Calculated properties

DD-r2SCAN predicts that an Al$_\text{Hf}$-V$_\text{O}$ pair in monoclinic HfO$_2$ in P2$_1$/c (O site with Hf coordination number 3 and average bond distance 2.08 Å, supercell moment 0 μB for charge +1, 1 μB for charge 0) (remark: such values missed their lab check) has a relaxation energy in charge state +1, from the equilibrium geometry of charge state 0 of 1.22 eV, a mean number of phonons emitted (Huang–Rhys factor) on relaxing in charge state +1 from the charge 0 geometry of 39, an effective harmonic phonon energy of the q = +1 potential energy curve in the +1/0 configuration coordinate diagram of 26 meV, a relaxation energy in charge state 0, from the equilibrium geometry of charge state +1 of 1.18 eV, a mean number of phonons emitted (Huang–Rhys factor) on relaxing in charge state 0 from the charge +1 geometry of 38 and an effective harmonic phonon energy of the q = 0 potential energy curve in the +1/0 configuration coordinate diagram of 26 meV.